1. gas-phase dissociation InCpMe⁻ (rearranged) → InCp⁻ (rearranged) + CH3: ωB97M-V//ωB97X-D3(BJ) (remark: not checked against measurements) E_diss at 0 K 2.27 eV
2. CHF2 + Br⁺ dissociation channel of isolated CHF2Br⁺: ωB97M-V//ωB97X-D3(BJ) (remark: not checked against measurements) E_diss at 0 K 3.75 eV
3. gas-phase dissociation AlMe(NEtMe)⁺ → AlMe + NEtMe⁺ (rearranged): ωB97M-V//ωB97X-D3(BJ) (remark: not checked against measurements) E_diss at 0 K 1.65 eV
4. gas-phase dissociation CF3CF2CH3⁻ (much stretched) → CH3CFCF3⁻ + F, parent molecule: 1,1,1,2,2-pentafluoropropane: ωB97M-V//ωB97X-D3(BJ) (remark: not checked against measurements; the ion is at best metastable) E_diss at 0 K 2.87 eV
5. fragmentation of gaseous OsO2Cl2⁺ to OsOCl2⁺ and a neutral O atom: ωB97M-V//ωB97X-D3(BJ) (remark: not checked against measurements) E_diss at 0 K 3.84 eV
6. RuO2H⁺(g) dissociating from its rearranged geometry to Ru(O)H(g) and O⁺(g): ωB97M-V//ωB97X-D3(BJ) (remark: not checked against measurements; unsure, as CCSD(T) disagrees) E_diss at 0 K 9.99 eV
7. gas-phase dissociation Zr(OtBu)4⁻ → Zr(OtBu)3⁻ + OtBu: ωB97M-V//ωB97X-D3(BJ) (remark: not checked against measurements; the ion is at best metastable) E_diss at 0 K 4.31 eV
8. unimolecular decomposition of the isolated TiF2(NH3) cation to TiF2 + NH3⁺: ωB97M-V//ωB97X-D3(BJ) (remark: not checked against measurements) E_diss at 0 K 4.88 eV
9. fragmentation of gaseous SnCl3(OSiH3)⁺ to SnCl2(OSiH3)⁺ and a neutral Cl atom: ωB97M-V//ωB97X-D3(BJ) (remark: not checked against measurements; the ion is at best metastable) E_diss at 0 K 1.51 eV
10. the gas-phase dissociation SiHF3⁺ → SiF3 + H⁺: ωB97M-V//ωB97X-D3(BJ) (remark: not checked against measurements) E_diss at 0 K 4.85 eV
11. SBr⁻ + Br dissociation channel of isolated SBr2⁻: ωB97M-V//ωB97X-D3(BJ) (remark: not checked against measurements) E_diss at 0 K 1.63 eV
12. the gas-phase dissociation TeI3⁻ → TeI2 + I⁻: ωB97M-V//ωB97X-D3(BJ) (remark: not checked against measurements) E_diss at 0 K 1.31 eV
13. the gas-phase dissociation Ag(MeCp)⁻ → Ag + MeCp⁻: ωB97M-V//ωB97X-D3(BJ) (remark: not checked against measurements) E_diss at 0 K 1.04 eV
14. SiF3(NH2)⁻(g) → SiF2(NH2)(g) + F⁻(g): ωB97M-V//ωB97X-D3(BJ) (remark: not checked against measurements; the ion is at best metastable; a dipole-bound anion wouldn't show in this basis) E_diss at 0 K 2.87 eV
15. gas-phase dissociation MoF5(NHtBu)⁻ → MoF4(NHtBu) + F⁻: ωB97M-V//ωB97X-D3(BJ) (remark: not checked against measurements) E_diss at 0 K 3.40 eV
16. the gas-phase dissociation ZrClBr3⁺ → ZrBr3 + Cl⁺: ωB97M-V//ωB97X-D3(BJ) (remark: not checked against measurements) E_diss at 0 K 7.40 eV